Experimentally, InP (F-43m) has a shear modulus of 34 GPa and a Young's modulus of 95 GPa (polycrystal). With DFT (r2SCAN), we obtain for wurtzite InP (P63mc) a modulus of rigidity (G) of 34 GPa and a tensile modulus of 87 GPa.
Calculations on tetragonal Mg<sub>3</sub>HgS<sub>4</sub> (I-42m) with hybrid DFT (HSE06) yield a net magnetic moment μ of 0.00 μB per atom.
Calculations on the rhombohedral Hf<sub>4</sub>TiC<sub>5</sub> (10-110) surface (R-3m) (slab: large) with DFT (r2SCAN) yield a F adsorption energy (r2SCAN) of -0.987 eV.
Calculations on rhombohedral magnesium orthotellurate (R-3) (gap: HSE06, wavelength: 589, thickness: 500) with r2SCAN with independent particles and HSE06's gap, where absorption reaches 1 per μm (remark: by direct transitions alone, 0.45 eV above the indirect gap) yield an optical absorption edge taken at α = 1 μm⁻¹ of 5.63 eV.
With r2SCAN+rVV10, we obtain for cubic Hg<sub>3</sub>BeTe<sub>4</sub> (P-43m) a calculated density of 7.46 g/cm³, a decomposition energy (negative if stable) of 28 meV per atom and an E<sub>coh</sub> per atom of 2.22 eV per atom.
Calculations on tetragonal CsGaTe<sub>2</sub> (I-42d) with r2SCAN+rVV10 yield a modulus of rigidity (G) of 10.7 GPa and a tensile modulus of 27.6 GPa.
Calculations on Ra2Ca2Bi2S (I4/mmm) with r2SCAN+rVV10 yield an enthalpy of formation of -1.51 eV per atom.
With r2SCAN+rVV10, we obtain for Ba4Bi3 (I-43d) a calculated density of 6.57 g/cm³, a decomposition energy (negative if stable) of 22 meV per atom, an E<sub>coh</sub> per atom of 3.53 eV per atom and a density of states at the Fermi level of 1.05 per eV per atom.